DFT results

crystal & symmetry & system & method & remark & result \\
\hline
Ru$_{48}$W$_{12}$C$_{40}$ (amorphous) & - & melt-quenched & r2SCAN on PBEsol geometries & some light atoms bonded to each other; a learned potential made the glass & density of states at the Fermi level 0.54 states/(eV atom) \\
Al$_{3}$Ru$_{2}$ & I4/mmm & free-standing (110) slab, 0.87 nm thick,, 4 atomic layers & PBEsol on rescaled r2SCAN geometries & - & density of states at the Fermi level 0.455 states/(eV atom) \\
AlOs & Pm$\bar{3}$m & freestanding [100]-oriented nanowire, 0.59 nm in diameter,, 6 atoms per repeat, as Al3Os3 & r2SCAN meta-GGA & magnetic here, unlike the bulk, perhaps spuriously; its moments gain little, and may vanish with more k-points & density of states at the Fermi level 0.651 states/(eV atom) \\
Ti & P63/mmc & free-standing 1.02 nm diameter [10-10] nanowire, 24 atoms per repeat & PBEsol on rescaled r2SCAN geometries & - & density of states at the Fermi level 1.35 states/(eV atom) \\
TiSi2 & Fddd & free-standing 1.57 nm diameter [100] nanowire, with a the shortest axis and c the longest, 66 atoms per repeat, as Ti22Si44 & r2SCAN meta-GGA & partly reconstructed from the ideal cut & density of states at the Fermi level 0.424 states/(eV atom) \\
W & Im-3m & randomly placed Ta atoms on W sites, 25.0 per 100 lattice sites & LDA on PBEsol geometries & - & density of states at the Fermi level 0.39 states/(eV atom) \\
RhSi & Pnma & random distribution of Rh on the Si sublattice, 12.0 per 100 lattice sites, or 24% of the Si sites & LDA on PBEsol geometries & the lattice partly rebuilt itself on relaxing; a cell changed shape, which a film might not allow; not fully relaxed & density of states at the Fermi level 0.59 states/(eV atom) \\
Co & P6$_{3}$/mmc & free-standing (0001) slab, 1.19 nm thick,, 6 atomic layers, with 9.6 N atoms/nm² adsorbed in an ordered layer on the top face & RPBE on rescaled PBEsol geometries & - & density of states at the Fermi level (per atom of the conductor) 1.02 states/(eV atom) \\
Ru & P6$_{3}$/mmc & random distribution of Ta on the Ru sublattice, 12.0 per 100 lattice sites & GGA-PBEsol & - & density of states at the Fermi level 0.81 states/(eV atom) \\
AlNb$_{3}$ & Pm$\bar{3}$n & free-standing (100) slab, 0.2 nm thick,, 1 atomic layer, both faces Al/Nb-terminated & r2SCAN meta-GGA & magnetic here, unlike the bulk, perhaps spuriously; functionals differ widely on its moments; another spin state competes & density of states at the Fermi level 0.645 states/(eV atom) \\
ZrN & Fm$\bar{3}$m & random distribution of Cu on the Zr sublattice, 2.9 per 100 lattice sites, or 6% of the Zr sites & LDA on PBEsol geometries & - & density of states at the Fermi level 0.31 states/(eV atom) \\
Ru$_{54}$Al$_{36}$C$_{10}$ (amorphous) & - & melt-quenched & r2SCAN on PBEsol geometries & a learned potential made the glass & density of states at the Fermi level 0.59 states/(eV atom) \\